Task: estimate the DFT (r2SCAN) result for SrBiO2I (space group #63).
Answer: bulk modulus 41 GPa

Q: What does PBE0 give for Al2PI2Br (space group #122)?
A: The calculated VBM–CBM gap is 4.07 eV.

Q: What does DFT (r2SCAN) give for Ni31Si12 (space group #150) (remark: another defect is cheaper)?
A: The formation energy of the most stable exchange antisite pair is 1.50 eV.

Task: estimate the the study of a defect (r²SCAN+rVV10, against HSE06's band edges) result for an interstitial H atom (H_{i}) in CsZnIn2As3 (space group #131).
Answer: defect formation energy (DFE) with EF at the center of the band gap, under defect-favoring growth conditions 1.41 eV

Q: What does hybrid DFT (HSE06) give for SrLa2GeTe2 (space group #164)?
A: The calculated Eg (direct) is 0.45 eV and the bandgap calculated with spin–orbit coupling (SOC) is 0.14 eV.

Q: What does DFT (r2SCAN) give for TiO2-II (space group Pbcn)?
A: The shear modulus is 94 GPa and the Young's modulus E is 248 GPa.
When TiO2 (rutile, P42/mnm) is measured, the shear modulus is 108.1 GPa (isotropic polycrystalline average). When TiO2 (tetragonal) is measured, the Young's modulus is 280 GPa.

Q: What does DFT (r2SCAN) give for TmPt9Sn2 (space group P-3m1)?
A: The bulk modulus is 215 GPa.

Q: What does r²SCAN+rVV10 give for the (131) surface of Sc3SiSe2 (space group C2/c)?
A: The surface energy γ is 0.83 J/m2.

Q: What does r²SCAN+rVV10 give for Na6SrCaBi2O10 (space group #5)?
A: The ΔHf is -1.91 eV per atom.

Task: estimate the DFT (r2SCAN) result for Sr3Cd3Si4O14 (space group #1).
Answer: shear modulus 26 GPa and Young's modulus E 70 GPa

Task: estimate the HSE06, as a correction to r²SCAN+rVV10 result for the (010) Rb4LiSc2CuP4 surface (space group #23).
Answer: E_vac − E_VBM (HSE06) 1.19 eV and electron affinity χ of the lowest-energy surface calculated with HSE06 -0.39 eV

Task: estimate the DFT (r2SCAN) result for CrOCl (space group #59).
Answer: ΔHf -2.01 eV per atom
In the lab, CrOCl (Pmmn) shows a formation enthalpy of -566.47 kJ/mol (298 K).

Task: estimate the the study of adsorption in HSE06+D4 (starting from r²SCAN's structures) result for the (001) surface of Ba4Sr2C9 (space group C2/m).
Answer: ΔE_O* (HSE06+D4) 0.07 eV, ΔE_S* (HSE06+D4) -1.90 eV and E_ads(O) − E_ads(S) (HSE06+D4) 1.96 eV

Q: What does DFT (r2SCAN) give for TiRu3Al2 (space group #164)?
A: The net magnetic moment μ is 0.00 μB/atom.

Q: What does r²SCAN+rVV10 give for a neutral S vacancy defect (VS) in La2Pd2S5 (space group #84) (S-rich)?
A: The E_f is 2.49 eV.

Task: estimate the DFT (r2SCAN) result for NbVO5 (space group #85).
Answer: bulk modulus 42 GPa

Q: What does r²SCAN+rVV10 give for CuAlTe2 (space group #122)?
A: The V/N is 27.0 Å³ per atom.

Task: estimate the hybrid DFT (HSE06) result for BaAgHgAlS4 (space group #82).
Answer: ΔHf -1.11 eV per atom

Task: estimate the hybrid DFT (HSE06) result for BaAu2O2 (space group I41/amd).
Answer: calculated VBM–CBM gap 2.62 eV

Task: estimate the DFT (r2SCAN) result for the (0001) surface of K3Ti8O8N4 (space group P-3m1).
Answer: surface energy γ 0.36 J/m2

Task: estimate the DFT (r2SCAN) result for SrRh2Ge2 (space group #139).
Answer: theoretical density 7.64 g/cc, formation energy with respect to competing phases -110 meV per atom, E_coh 4.94 eV per atom and total DOS at the Fermi energy 0.27 per eV per atom

Q: What does r²SCAN, against HSE06's band edges give for P on S's site in Cu2CdSiS4 (space group Pc)?
A: The acceptor transition level of the dopant relative to the valence-band maximum is 1.13 eV and the min(ET − EV, EC − ET) for the deepest defect level is 1.13 eV.

Task: estimate the HSE06+D3 result for TlBi2In3S9 (space group #11).
Answer: net magnetic moment μ 0.00 μB/atom

Task: estimate the hybrid DFT (HSE06) result for K4Pd(PO4)2 (space group #12).
Answer: ΔHf -2.11 eV per atom